{"compound": "nitrogen-vacancy–sulfur complex near the interface of Al2O3-capped GaN(0001)", "system": "distance from interface 1 1.5 Å, within GaN, (0001) Ga-face in contact with Al2O3", "method": "DFT-HSE06", "remark": "one site in one model; its depth differs with its charge; not checked against measurements", "binding energy E_b referenced to an isolated S atom, positive for a bound state, with the defect charge unchanged at -1 [eV]": 2.68}
{"compound": "monoclinic ZrO2", "system": "C interstitial defect, spin-polarized, total moment 1 μB at charge state -1 and 0 μB at charge state -2, not the lowest-energy structure but a metastable one at charge state -1", "method": "DFT-r2SCAN", "remark": "one charge is never the lowest (negative U); such energies were too low in their lab check", "vertical PL energy, conduction band electron captured by the defect at q = -1 [eV]": 0.63, "E_opt (vertical), electron photoionization to the conduction band from charge -2 [eV]": 2.65}
{"compound": "selenium-doped SnO2 (space group P42/mnm) with 3.12% of the oxygen substituted (1.7×10²¹ dopant atoms/cm³)", "system": "periodic neutral doping, host r2SCAN lattice, single mirror plane at the site, without spin-orbit coupling", "method": "DFT-r2SCAN", "remark": "not checked against measurements; another form is close in energy, and other methods may prefer it", "calculated ⟨E_IB⟩ − E_V of the lowest gap impurity band [eV]": 0.32, "calculated bottom of the lowest-lying impurity band within the bandgap, relative to the VBM [eV]": 0.20, "calculated upper edge of the lowest in-gap impurity band above the VBM [eV]": 0.44, "filling fraction of the lowest-lying in-gap impurity band [%]": 100, "Se weight of the lowest impurity band in the band gap [%]": 24, "weight on Se neighbor sites of the lowest-lying impurity band in the gap [%]": 10}
{"compound": "O vacancy plus H close to the interface between monoclinic-phase HfO2(001) and amorphous SiO2", "system": "2.5 Å from interface 1, on the monoclinic HfO2 side", "method": "DFT-HSE06", "remark": "one site in one model; a nearby site is lower; a lower state of another sort isn't counted; not checked against measurements", "passivation reaction energy (negative if exothermic) exchanging atoms with H2 molecules (Fermi level at mid-gap of monoclinic HfO2) [eV]": -0.59}
{"compound": "the aqueous oxidation of the Ge-H bond of GeH2(SiH3)-H (a cluster model of SiGe) by H2SO5", "system": "3 further explicit waters, etchant at 1 mol/L, its parts already together, one-step oxidation", "method": "PBE0-D3(BJ)/SMD//B3LYP-D4", "remark": "this method missed its lab check; B3LYP-D4 and ωB97M-V disagree, so the saddle may be misplaced; ωB97M-V's barriers for Ge and SiGe are far above those from measured etch rates", "overall free-energy barrier ΔG‡ (25 °C, largest climb from the reactants or any earlier minimum) [kJ/mol]": 103.5, "common logarithm of the transition-state theory (TST) rate per bond per second with 1 molar pre-associated etchant at 25 °C": -5.3}
{"compound": "α-cristobalite SiO2(101) surface with 4.9 single silanol groups per nm²", "system": "loss peak (mostly the O-H stretch of weakly hydrogen-bonded OH bonded to Si) in the infrared difference spectrum (after less before, reacting groups only, field normal to the surface, 20 cm-1 line width) of the step O-SiMe3* + AlCl3 → O-AlCl2* + SiMe3Cl (earlier: SiMe3(NMe2) binds at O-H and loses NMe2 as HNMe2), computational cell 1.6 nm² in area", "method": "r2SCAN+rVV10", "remark": "not checked against measurements; the product may have lower forms", "lost infrared intensity, normalised to one cell and quoted for a single line of matching height [km/mol]": 42}
{"compound": "oxygen vacancy near the HfO2/GaN(0001) interface", "system": "interface 1, GaN (0001) (Ga face)/amorphous HfO2, d = 3.3 Å into the HfO2, site bonded to 4 Hf atoms", "method": "DFT-HSE06", "remark": "one site in one model; one charge is only metastable; the glass itself may hold the carrier; not converged with the cell's size; this method missed its lab check; includes rebonding", "vertical trap level above E_V of GaN, charge state -1 → 0 [eV]": 2.88, "relaxation energy after the vertical transition from charge -1 to 0 [eV]": 1.06, "ΔQ (0/-1) [amu^½ Å]": 16.0}
{"compound": "wurtzite GaN", "space_group": "P63mc", "system": "Pd on Ga's site, charge 0, spin 3/2, about C3v symmetry, nucleus: Ga with 4 N at 1.95 to 1.96 Å, 5.18 Å from the atom with the most spin", "method": "r2SCAN on HSE06 geometries", "remark": "the isotropic part lacks core polarization; in a test radical the isotropic part was over 25% off the all-electron value", "⁶⁹Ga isotropic hyperfine coupling [MHz]": -1.90, "Ga-69 dipolar hyperfine constant A_dip (A∥ = A_iso + 2A_dip) [MHz]": 0.14}
{"compound": "amorphous In-Ga-Zn oxide (In:Ga:Zn = 5:1:6)", "system": "Zn atom (bonded to 3 O at 1.86 to 1.93 Å), defect-free, quenched sample 5", "method": "HSE06 on r2SCAN geometries", "remark": "such values missed their lab check; a learned potential made the glass", "⁶⁷Zn quadrupolar coupling constant C_Q [MHz]": 50.4}
{"compound": "hydroxylated cubic bixbyite In2O3(111) with 3.4 bridging OH groups per nm²", "system": "reaction O-H* + InMe2(dmp) → O-InMe(dmp)* + CH4 (first ligand exchange; dmp = 3-dimethylaminopropyl), slab model with a 1.78 nm² lateral cell", "method": "r2SCAN+rVV10", "product-state bond length of the newly formed In–O bond [Å]": 2.23}
{"compound": "Ge(100)-(2×1) passivated with one H per dimer atom (two per dimer) at an adsorbed HCl coverage of 4.7 per nm²", "system": "removal of one surface atom as GeHCl2(g), periodic surface cell, 1.28 nm² in area", "method": "rev-vdW-DF2//r2SCAN+rVV10", "remark": "not checked against measurements; a rebuilt layer, which a real surface needn't reach; an upper bound", "minimum removal energy over the sites sampled, any ligands coming from the surface [eV]": 2.61}
{"compound": "Ru(0001), with a quarter layer of O in hcp hollows (2×2)", "system": "recoil ejection of Ru from the surface, kick along the outward normal to Ru, 9 Ru-Ru bonds to the surface, 1.23 Å below the highest atom, 1.01 nm² cell at 0 K, one trajectory at 8.108 eV recoil", "method": "r2SCAN molecular dynamics", "magnetic moment from the spin density inside the Ru's atomic spheres at a simulation time of 142.87 fs [μ_B]": 3.27, "magnetic moment from the spin density inside the Ru's atomic spheres at a simulation time of 181.87 fs [μ_B]": 3.35}
{"compound": "anatase TiO2(101) fluorinated to 5.2 terminal and 5.2 bridging F per nm²", "system": "C atom (bonded to H and 2 C) of intact adsorbed acetylacetone (enol), adsorption density 0.86 nm⁻²", "method": "r2SCAN on r2SCAN+rVV10 geometries", "remark": "a bond of the surface opens", "C Bader charge (ground state) [e]": 0.14, "Q_Bader of C (final state, incl. core-hole charge) [e]": -1.24, "ΔN_Bader of the adsorbate (core-hole state minus ground state, overestimates charge transfer)": 0.15}
{"compound": "Ga on B's site beside an adatom of H in free-standing monolayer h-BN", "method": "r2SCAN+rVV10", "remark": "depends on the cell's size; a lower bound, as the guest's own compounds aren't counted; not checked against measurements", "formation energy when neutral (B-rich, with Ga from solid Ga and H from H2 gas) [eV]": 4.61, "formation energy when neutral (N-rich, with Ga from solid Ga and H from H2 gas) [eV]": 1.93}
{"compound": "P substituting for Mo at the coincidence interface of tetragonal MoSi2(110) with Si-terminated 3C-SiC(111)", "system": "substituting for Mo 1.1 Å from the interface plane, one solute atom per 0.71 nm², matched at 4:9 surface cells, rotated by 0.1°, SiC strained by -2% and -2.3%", "method": "DFT-r2SCAN", "remark": "not checked against measurements; an idealized interface, with no sites tried inside the SiC", "segregation energy relative to a substitutional site in bulk MoSi2 (negative = favorable segregation) [eV]": -2.83}
{"compound": "reaction of SiCl(CH3)3 with CH3CH2OH to form SiCl(CH3)2(OCH2CH3) and CH4 in the gas phase", "method": "transition-state theory with Eckart tunneling on ωB97M-V//ωB97X-D3(BJ)", "remark": "this method missed its lab check on rates", "log₁₀[k_∞(100 °C)/(cm³ molec⁻¹ s⁻¹)]": -36.4, "log₁₀[k_∞(200 °C)/(cm³ molec⁻¹ s⁻¹)]": -32.0, "log₁₀[k_∞(300 °C)/(cm³ molec⁻¹ s⁻¹)]": -29.0, "log₁₀[k_∞(400 °C)/(cm³ molec⁻¹ s⁻¹)]": -26.9}
{"compound": "interstitial H in amorphous In-Ga-Sn-Zn oxide (In:Ga:Sn:Zn = 2:1:1:2)", "system": "145-atom sample no. 2", "method": "DFT-r2SCAN", "remark": "a learned potential made the glass; the activation energy is too high, to judge by measurements on In-Ga-Zn oxides", "migration energy for long-range transport measured from the global-minimum site, charge state +1 [eV]": 1.31}
{"compound": "one extra Y atom in phosphosilicate glass whose P:Si atomic ratio is 1:8", "system": "charge q = +3, E_F − E_VBM = E_g/2, mean of the per-cell minimum-energy sites", "method": "HSE06 on r2SCAN geometries", "remark": "not checked against measurements; the glass is a bond-switching model", "solution energy with a gas-phase Y atom as reference [eV]": -5.32}
{"compound": "CuAu-I ordered InGaAs2", "space_group": "P-4m2", "system": "Hg-for-Ga substitution, ordered alloy, lowest-energy configuration for each charge state", "method": "DD-r2SCAN", "remark": "not checked against measurements", "trace of the relaxation volume tensor for q = -1, E_F at the VBM [Å^3]": 10.3, "relaxation volume in charge state -1 with the Fermi level at the conduction band minimum [Å^3]": -5.6, "formation energy shift per percent of tensile biaxial (001) strain, q = -1, at E_F = E_V [meV/%]": -22, "dE_f/dε under uniaxial stress ∥ [100] (tetragonal setting, tensile ε > 0, charge state -1, E_F = E_VBM) [meV/%]": -11}
{"compound": "OH⁻-induced Si–Si cleavage of SiF3-SiH2OH in water (cluster model for Si)", "system": "with 3 extra explicit water molecules and 1 M etchant, via an associative route", "method": "r2SCAN-D4/SMD//B3LYP-D4", "remark": "this method missed its lab check", "Gibbs free energy of the reactant complex relative to the separated reactants at 25 °C [kJ/mol]": -29.3, "free energy of TS1 (Si–O formation with H transfer) relative to the isolated reactants at 25 °C [kJ/mol]": -17.1, "Gibbs free energy of the first intermediate (adduct) relative to the separated reactants at 25 °C [kJ/mol]": -78.7, "Gibbs energy of the second transition state relative to the separated reactants (Si-O forms, Si-Si breaks and H transfer, 25 °C) [kJ/mol]": 22.2, "G(INT2) − G(separated reactants) at 25 °C (bond broken, new group on the center) [kJ/mol]": -18.6, "ΔG(TS3, 3 H transfers) vs. separated reactants at 25 °C [kJ/mol]": -15.2}
{"compound": "ferroelectric orthorhombic HfO2", "system": "O self-interstitial adjacent to a Zr-for-Hf substitution, charge +1, spin 1/2, about C1 symmetry, nucleus: O with 3 Hf at 2.06 to 2.15 Å, 2.54 Å from the atom with the most spin", "method": "DFT-HSE06", "remark": "this charge is never the stable one; the electron may be partly the host's own", "¹⁷O principal hyperfine coupling constant (smallest in magnitude) [MHz]": -2.13, "¹⁷O principal hyperfine coupling constant (middle by magnitude) [MHz]": -2.29, "¹⁷O HFC principal value A_ii (greatest in magnitude) [MHz]": -21.0, "core-polarization contribution to the ¹⁷O isotropic hyperfine coupling constant [MHz]": 5.08}
{"compound": "wurtzite AlN", "space_group": "P63mc", "system": "S-for-N substitution adjacent to a Li-for-Al substitution, energetically preferred configuration in each charge state", "method": "DFT-HSE06", "remark": "not checked against measurements", "lowest principal elastic dipole moment at charge -1 and E_F = E_v (positive sign: defect expands the lattice) [eV]": 10.0, "intermediate principal double-force moment of the defect (elastic dipole, positive = expansive), charge -1, Fermi level at the top of the valence band [eV]": 20.6, "maximum eigenvalue of the elastic dipole tensor P_ij for q = -1 and E_F = E_VBM (positive = expansive) [eV]": 21.5}
{"compound": "thermal ALD of Ni on Ni(111) from NiCl2, then CH3CH2OH", "system": "doses: 10 Pa for 2 s then 100 Pa for 10 s, with 5 s purges", "method": "a mean-field microkinetic model on rev-vdW-DF2 (worse than guessing on published processes)", "remark": "this model missed its lab check; growth may be false or begin too cold, as the functionals may put it too far downhill; may miss an oxide, with no Hubbard U; no growth of Ni; growth may be false, as a reactant would probably just condense", "net Ni growth per cycle at 100 °C [atoms/nm²]": 0.00}
{"compound": "Si dangling bond back-bonded to three Si atoms near the HfSiO4/Si(001) interface", "system": "0.6 Å into the Si from interface 1, the upper (001) face of Si against HfSiO4, total charge +1, reaction: Si-H + H in a bond of the channel → bare Si + H2", "method": "HSE06 + transition-state theory with a kT/h prefactor", "remark": "one path at one site in one model; the H2 is bound to the site; this method missed its lab check", "log10(k_rev/s⁻¹) with zero-point energy correction at 125 °C": 7.2, "log10(k_rev/s⁻¹) with zero-point energy correction at 400 °C": 9.8}